Calculated properties

When a V(Sc)⁰ center (site 2 of 2) in tetragonal Sc2Ru4GaAl in P4/mmm, no. 123 (32-atom supercell, elemental reference states) is calculated with r²SCAN, the E_form is 2.3 eV.

When a Cu(Au) center (next to 10 Au and 2 Sc) in hexagonal ScAu5 in P-62m, no. 189 (sublattice concentration 1/30) is calculated with r²SCAN, the density of states within about 0.4 eV of the Fermi energy is 0.483 states/eV per atom.

We ran HISS+SOC on a (100) slab of monoclinic In5GaSb6 in C2, no. 5 (thickness t = 20.5 Å) and found that its calculated smallest valence-to-conduction band gap at the same k-point is 0.855 eV.

When a V(Al)⁰ center (site 1 of 2) in monoclinic Al2TaNbO8 in Cm, no. 8 (36-atom supercell, elemental reference states) is calculated with r²SCAN+rVV10 (remark: doubtful: it includes the strain energy of another functional's geometry), the E_form is 13.8 eV.

We ran GGA-PBEsol on trigonal MgCd2HgTe4 in P3m1, no. 156 and found that its calculated maximum gap around the Fermi energy is 0.367 eV and its calculated energy gap between occupied and unoccupied states is 0.367 eV.

We ran MACE-MPA-0 (machine-learned potential) on hexagonal Mg2RuSn in P63/mmc, no. 194 and found that its ΔH_f is -0.2 eV per atom.

When PdAu5Cu8 in Cmmm is calculated with GGA-PBEsol (remark: doubtful: it relaxed to a cell whose proportions differ from the given one's by over 8%), the ΔH_f is 0.0 eV per atom.

We ran r²SCAN on monoclinic CaPb2SnTe2S2 in P2/m, no. 10 and found that its volume is 30 Å^3/atom.

We ran r²SCAN+D3(BJ) on a Bi(S) center in monoclinic SnS2 in C2/m, no. 12 (sublattice concentration 1/24) and found that its unit-cell edge length a is 10.71 Å, its cell length b is 6.466 Å, its c lattice constant is 6.168 Å, its mean dopant–neighbour distance over the 2 closest atoms is 2.883 Å and its relative change in mean atomic volume is 2.005 %.

We ran BEEF-vdW on rhombohedral Pt6Ga8Ge in R-3, no. 148 and found that its density of states within about 0.4 eV of the Fermi energy is 0.204 states/eV per atom.

When a V(Al)⁰ center (site 1 of 6) in tetragonal PtNi2Cu3Al6 in P4mm, no. 99 (48-atom supercell, elemental reference states) is calculated with r²SCAN, the E_form is 1.9 eV.

When a (100) slab of tetragonal La2NBi in P4/nmm, no. 129 (thickness t = 7.2 Å) is calculated with r²SCAN+SOC (remark: doubtful), the work function Φ is 2.7 eV.